{"compound": "Ru substituted for Mo at the (211) twin boundary of C11b-type MoSi2", "system": "substituting for Mo 1.6 Å from the boundary plane, one solute atom per 0.85 nm²", "method": "r²SCAN", "remark": "not checked against measurements", "solute binding energy relative to a substitutional site in bulk MoSi2, negative if bound [eV]": -0.55}
{"compound": "Al substituting for Mo at the coincidence interface of tetragonal MoSi2(110) with N-terminated WC-type TaN(0001)", "system": "substituting on the most open Mo site, one solute atom per 0.71 nm², matched at 4:9 surface cells, rotated by 0.1°, TaN strained by 2.8% and 2.5%", "method": "r²SCAN", "remark": "not checked against measurements; an idealized interface, with no sites tried inside the TaN; a lower, rearranged form isn't counted; may not be fully relaxed", "solute binding energy relative to a substitutional site in bulk MoSi2, negative if bound [eV]": -2.66}
{"compound": "S-on-Si substitution at the tetragonal-MoSi2(110)/wurtzite-AlN(000-1) coincidence interface, N-terminated on the AlN side", "system": "substituting on the most compressed Si site, one solute atom per 0.71 nm², matched at 4:9 surface cells, rotated by 0.1°, AlN strained by -2.8% and -3.1%", "method": "r²SCAN", "remark": "not checked against measurements; an idealized interface, with no sites tried inside the AlN", "solute binding energy relative to a substitutional site in bulk MoSi2, negative if bound [eV]": -1.03}
{"compound": "Si-site Mn substitution at the coincidence interface joining tetragonal MoSi2(110) to O-terminated α-quartz-type SiO2(0001)", "system": "one solute atom per 1.59 nm², matched at 9:7 surface cells, rotated by 19°, SiO2 strained by 4.4% and 4%", "method": "RPBE", "remark": "not checked against measurements; an idealized interface, with no sites tried inside the SiO2; the partner has distorted", "solute segregation energy to the energetically preferred site from a substitutional site in bulk MoSi2 (negative if bound) [eV]": -1.20}